Calculated properties

FrZnCmS3 (Cmcm) by r2SCAN+rVV10 → mean Bader basin volume (Fr) 41.2 Å³, mean Bader basin volume (Zn) 13.1 Å³, mean Bader basin volume (Cm) 19.2 Å³, mean Bader basin volume (S) 32.0 Å³
MoAs2S (C2/m, no. 12) by DFT-r2SCAN → mean Bader basin volume (Mo) 13.2 Å³, mean Bader basin volume (As) 22.9 Å³, mean Bader basin volume (S) 21.5 Å³
Cs3Tl3CdCl8 (R-3m, no. 166) by r2SCAN+rVV10 → mean Bader basin volume (Cs) 38.0 Å³, mean Bader basin volume (Tl) 33.1 Å³, mean Bader basin volume (Cd) 16.3 Å³, mean Bader basin volume (Cl) 33.6 Å³
CaMg2Pt2 (P4/mbm) by DFT-r2SCAN → mean Bader basin volume (Ca) 13.6 Å³, mean Bader basin volume (Mg) 5.7 Å³, mean Bader basin volume (Pt) 32.9 Å³
B2 AuZn (Pm-3m, no. 221) by DFT-r2SCAN → mean Bader basin volume (Au) 19.9 Å³, mean Bader basin volume (Zn) 11.3 Å³
BaAg2In3 (C2/m, no. 12) by DFT-r2SCAN → mean Bader basin volume (Ba) 28.5 Å³, mean Bader basin volume (Ag) 25.5 Å³, mean Bader basin volume (In) 26.1 Å³
Y5Mg (C2/m, no. 12) by DFT-r2SCAN → mean Bader basin volume (Y) 30.7 Å³, mean Bader basin volume (Mg) 35.5 Å³
LaPt2Zn4 (P4_2/mnm, no. 136) by DFT-r2SCAN → mean Bader basin volume (La) 20.6 Å³, mean Bader basin volume (Pt) 23.9 Å³, mean Bader basin volume (Zn) 13.6 Å³
ScCo5P3 (Pnma, no. 62) by DFT-r2SCAN → mean Bader basin volume (Sc) 9.9 Å³, mean Bader basin volume (Co) 10.3 Å³, mean Bader basin volume (P) 13.9 Å³
Ru3Ir (Pmmn) by DFT-r2SCAN → mean Bader basin volume (Ru) 13.1 Å³, mean Bader basin volume (Ir) 15.3 Å³
Mg8Au2Al (Imm2, no. 44) by DFT-r2SCAN → mean Bader basin volume (Mg) 7.5 Å³, mean Bader basin volume (Au) 52.8 Å³, mean Bader basin volume (Al) 52.0 Å³
CH3N5 (P2_12_12_1, no. 19) by r2SCAN+rVV10 → mean Bader basin volume (C) 4.7 Å³, mean Bader basin volume (H) 2.5 Å³, mean Bader basin volume (N) 13.2 Å³
Al3BC3 (P63cm) by DFT-r2SCAN → mean Bader basin volume (Al) 4.4 Å³, mean Bader basin volume (B) 3.9 Å³, mean Bader basin volume (C) 20.9 Å³
Mg3Zn11 (Immm, no. 71) by DFT-r2SCAN → mean Bader basin volume (Mg) 6.5 Å³, mean Bader basin volume (Zn) 18.5 Å³
PtO(PO4) (C2/c, no. 15) by DFT-r2SCAN → mean Bader basin volume (Pt) 11.7 Å³, mean Bader basin volume (P) 2.8 Å³, mean Bader basin volume (O) 13.1 Å³
BaAu11Al (C2/m, no. 12) by DFT-r2SCAN → mean Bader basin volume (Ba) 23.5 Å³, mean Bader basin volume (Au) 20.3 Å³, mean Bader basin volume (Al) 6.7 Å³
Gd2CI (P6_3/mmc, no. 194) by DFT-r2SCAN → mean Bader basin volume (Gd) 18.7 Å³, mean Bader basin volume (C) 20.4 Å³, mean Bader basin volume (I) 36.7 Å³
BaPtAl3 (I4mm, no. 107) by DFT-r2SCAN → mean Bader basin volume (Ba) 25.0 Å³, mean Bader basin volume (Pt) 36.6 Å³, mean Bader basin volume (Al) 16.5 Å³
NaCeP2Se6 (P21/c) by r2SCAN+rVV10 → mean Bader basin volume (Na) 10.3 Å³, mean Bader basin volume (Ce) 21.0 Å³, mean Bader basin volume (P) 14.6 Å³, mean Bader basin volume (Se) 32.0 Å³
C8H6AgF6N4P (Fdd2, no. 43) by r2SCAN+rVV10 → mean Bader basin volume (Ag) 22.9 Å³, mean Bader basin volume (C) 8.9 Å³, mean Bader basin volume (P) 2.2 Å³, mean Bader basin volume (N) 14.2 Å³, mean Bader basin volume (H) 5.4 Å³, mean Bader basin volume (F) 14.9 Å³
RbSnS3 (P-1, no. 2) by r2SCAN+rVV10 → mean Bader basin volume (Rb) 28.6 Å³, mean Bader basin volume (Sn) 16.6 Å³, mean Bader basin volume (S) 31.6 Å³
RbHf2Br9 (P2/c, no. 13) by r2SCAN+rVV10 → mean Bader basin volume (Rb) 30.5 Å³, mean Bader basin volume (Hf) 12.6 Å³, mean Bader basin volume (Br) 36.9 Å³
CuPdRhS4 (Imma, no. 74) by DFT-r2SCAN → mean Bader basin volume (Cu) 14.1 Å³, mean Bader basin volume (Pd) 13.8 Å³, mean Bader basin volume (Rh) 13.6 Å³, mean Bader basin volume (S) 19.7 Å³
Na5UO5 (C2/m) by r2SCAN+U → mean Bader basin volume (Na) 8.9 Å³, mean Bader basin volume (U) 15.8 Å³, mean Bader basin volume (O) 18.5 Å³
La2P3 (R-3m, no. 166) by DFT-r2SCAN → mean Bader basin volume (La) 21.8 Å³, mean Bader basin volume (P) 24.7 Å³
Y3PtN (Cmcm, no. 63) by DFT-r2SCAN → mean Bader basin volume (Y) 16.7 Å³, mean Bader basin volume (Pt) 36.4 Å³, mean Bader basin volume (N) 16.9 Å³
antiperovskite Tm3InN by DFT-r2SCAN → mean Bader basin volume (Tm) 17.0 Å³, mean Bader basin volume (In) 38.5 Å³, mean Bader basin volume (N) 14.3 Å³
KBaI3 (Cmcm) by r2SCAN+rVV10 → mean Bader basin volume (K) 23.8 Å³, mean Bader basin volume (Ba) 29.3 Å³, mean Bader basin volume (I) 59.5 Å³
ErRhGa (Pnma, no. 62) by DFT-r2SCAN → mean Bader basin volume (Er) 15.4 Å³, mean Bader basin volume (Rh) 23.0 Å³, mean Bader basin volume (Ga) 16.5 Å³
FeVTe3 (P2_1/m, no. 11) by r2SCAN+rVV10 → mean Bader basin volume (Fe) 13.6 Å³, mean Bader basin volume (V) 11.4 Å³, mean Bader basin volume (Te) 34.8 Å³
Ba3Mg2Zn4 (C2/m, no. 12) by DFT-r2SCAN → mean Bader basin volume (Ba) 34.3 Å³, mean Bader basin volume (Mg) 15.1 Å³, mean Bader basin volume (Zn) 36.3 Å³
ThCrB4 (Pbam, no. 55) by DFT-r2SCAN → mean Bader basin volume (Th) 18.1 Å³, mean Bader basin volume (Cr) 9.9 Å³, mean Bader basin volume (B) 9.1 Å³